DFT results

[DFT (r2SCAN)] MgGeAs2 [I-42d]: shear modulus = 29 GPa, Young's modulus = 75.6 GPa
[DFT (r2SCAN)] Sr6P3N [R-3]: volume = 31.7 Å³ per atom